Formula; Symmetry; System; Theory; Volume [Å³/atom]
trigonal KCdSbCl₆; P312, No. 149; -1% isotropic strain within the (0001) plane; HSE; 31.7